compound & method & interface spacing [Å] \\
\hline
rhenium(0001) deposited on scheelite-type hafnium germanate (001) & r2SCAN+rVV10 & 1.30 \\
platinum(001) deposited on germanium dioxide (110) (rutile type) & r2SCAN+rVV10 & 1.72 \\
rhenium(0001) deposited on zircon-type yttrium orthovanadate (100) & r2SCAN+rVV10 & 1.91 \\
iridium(001) deposited on orthorhombic perovskite-type lanthanum scandate (001) & r2SCAN+rVV10 & 1.99 \\
rhenium(0001) deposited on orthorhombic perovskite-type calcium stannate (001) & r2SCAN+rVV10 & 1.18 \\
vanadium(110) deposited on rock salt-type magnesium oxide (001) & r2SCAN+rVV10 & 2.32 \\
cerium(001) deposited on fluorite-type thorium dioxide (110) & r2SCAN+rVV10 & 2.68 \\
rhodium(001) deposited on Ti-terminated tetragonal perovskite-type lead titanate (100) & r2SCAN+rVV10 & 1.72 \\
Ru(0001) on AlF3(11−20) (rhombohedral trifluoride structure) & r2SCAN+rVV10 & 2.16 \\
Ru(0001) on MgGa2O4(001) (spinel structure) & r2SCAN+rVV10 & 2.21 \\
molybdenum(110) deposited on zircon-type zirconium silicate (100) & r2SCAN+rVV10 & 1.95 \\
titanium nitride (001) deposited on orthorhombic perovskite-type sodium tantalate (010) & r2SCAN+rVV10 & 2.13 \\
nickel(001) deposited on silica(0001) (quartz type) & r2SCAN+rVV10 & 2.84 \\
copper(001) deposited on TiO2-terminated cubic perovskite-type barium titanate (001) & r2SCAN+rVV10 & 2.02 \\
palladium(001) deposited on orthorhombic perovskite-type sodium tantalate (010) & r2SCAN+rVV10 & 2.18 \\
gold(001) deposited on delafossite-type copper aluminum oxide (01−12) & r2SCAN+rVV10 & 2.25 \\
palladium(001) deposited on wurtzite-type beryllium oxide (10−10) & r2SCAN+rVV10 & 2.25 \\
zirconium(0001) deposited on cubic perovskite-type potassium magnesium fluoride (110) & r2SCAN+rVV10 & 2.36 \\
nickel(001) deposited on X1 oxyorthosilicate-type lanthanum oxyorthosilicate (100) & r2SCAN+rVV10 & 2.08 \\
titanium nitride (001) deposited on zircon-type scandium phosphate (100) & r2SCAN+rVV10 & 2.11 \\
silver(111) deposited on scheelite-type calcium tungstate (112) & r2SCAN+rVV10 & 1.83 \\
Fe(110) on SnO2(110) (rutile structure) & r2SCAN+rVV10 & 1.47 \\
Mo(110) on CaWO4(112) (scheelite structure) & r2SCAN+rVV10 & 1.28 \\
titanium nitride (001) deposited on Sr-terminated orthorhombic perovskite-type strontium zirconate (101) & r2SCAN+rVV10 & 2.29 \\
Rh(111) on Al2O3(100) (β-gallia structure) & r2SCAN+rVV10 & 2.43 \\
iridium(001) deposited on fluorite-type strontium fluoride (111) & r2SCAN+rVV10 & 2.27 \\
W(110) on LaAlO3(10−10) (rhombohedral perovskite structure) & r2SCAN+rVV10 & 1.49 \\
platinum(001) deposited on rock salt-type potassium bromide (110) & r2SCAN+rVV10 & 2.59 \\
titanium nitride (001) deposited on silica(0001) (quartz type) & r2SCAN+rVV10 & 2.95 \\
Rh(001) on BeO(11−20) (wurtzite structure) & r2SCAN+rVV10 & 2.14 \\
In(101) on ZrO2(100) (polar orthorhombic hafnia structure) & r2SCAN+rVV10 & 2.28 \\
W(110) on Ga2O3(100) (β-gallia structure) & r2SCAN+rVV10 & 1.85 \\